| Crystal | Space group | System | Method | Remark | Result |
|---|---|---|---|---|---|
| α-quartz SiO$_{2}$ | P3$_{2}$21 | (H$_\text{i}$ + F$_\text{i}$) complex, charge -1, spin 1/2, about C1 symmetry, nucleus: O with 2 Si at 1.60 to 1.62 Å, 2.57 Å from the atom with the most spin, the lower in isotropic coupling's size of 2 such | DD-PBE0 on HSE06 geometries | this charge is never the stable one | isotropic ¹⁷O hyperfine coupling a -6.32 MHz; axial ¹⁷O hyperfine coupling b (A∥ = a + 2b) -2.38 MHz; quadrupole coupling eQVzz/h of ¹⁷O -5.42 MHz; net spin on the atom (in its Voronoi cell) 0.012 electrons |
| zero-bias (short-circuit) wurtzite AlN(0001) capacitor with two NiO$_{2}$-terminated LaNiO$_{3}$(001) contacts | - | 8 cation planes thick, cubic perovskite LaNiO3 strained to fit the film, single domain | LDA on r2SCAN+rVV10 geometries | not checked against measurements; an electrode reconstructed; an interface reacted; sensitive to spin | out-of-plane electric field in the film (negative if it opposes the polarization) 0.9 MV/cm |
| amorphous Si3N4 with 4.3 NH2 and 4.3 NH per nm², carrying the product of RuO4 → RuO4* (with new covalent bonds) | - | reaction RuO2(μ-O)2* + H2 → RuHO(OH)(μ-O)2*, 1.16 nm² supercell, gas pressure 10 Pa | transition-state theory on HSE06-D3(BJ)//r2SCAN+rVV10 | not checked against measurements; a spin crossing wasn't calculated; its edge-sharing tetrahedra may be unusually reactive; one patch of a glass that a learned potential made; the precursor's own reaction is doubtful; the slab has a lower form; with estimated vibrations | log10 of the rate constant of the reaction from the adsorbed state in s⁻¹ (250 °C) 4.2 |
| H-decorated (11$\bar{2}$4)[1$\bar{1}$00] symmetric tilt grain boundary in hcp Ru | - | interstitial, 1.55 solute atoms/nm² | LAK + Landauer transport | the same calculation in r2SCAN missed its lab check on pure metals' clean boundaries; may not be converged | specific resistance added to the clean boundary's -0.023 fΩ m²; specific resistance 0.726 fΩ m²; mean electron reflection probability 56.2 %; Landauer conductance per area 0.7741 ×10¹⁵ S/m² |
| wurtzite Ga0.75Sc0.25N with La on 12.5% of the cation sites | - | stress-free, one quasi-random Ga30Sc12La6N48 cell | LDA | not checked against measurements | static permittivity perpendicular to c (at fixed strain) 13.22; static permittivity along c (at fixed strain) 17.17 |
| non-crystalline Al$_{2}$SiO$_{5}$ | - | one H2O molecule, static geometry at the minimum-energy site of one simulation cell, centre 2.35 Å from the closest atom of the guest-free glass, closest contact H···O = 1.55 Å | r2SCAN+rVV10 | a learned potential made the glass; for the intact gas, which may also react with the glass | Bader charge of the molecule -0.06 e; longest bond length in the molecule 1.025 Å; largest displacement of an atom of the glass 0.28 Å; strain energy of the glass 0.69 eV |
| CHCHCCH(ads) → CHCHCC(ads) + H(ads) on the Cu(111) surface | - | - | RPBE//rev-vdW-DF2 | not checked against measurements | reaction energy (each species adsorbed separately) 0.38 eV |
| Ga1 In1 O4 Zn1 | P2/m | (V$_\text{Zn}$ + V$_\text{O}$) complex, ordered cations, at the O site with nearest neighbours 2 Ga + 2 Zn (d$_{avg}$ = 1.99 Å), spin moment 1 μB in the +1 charge state and 0 μB in the 0 charge state | DD-r2SCAN | one charge is never the lowest (negative U); the carrier changes its orbital on the way; from an extrapolated curve; such barriers missed their lab check, and real ones can be far lower | classical capture barrier from the configuration-coordinate curves (hole capture at charge 0) 0.01 eV |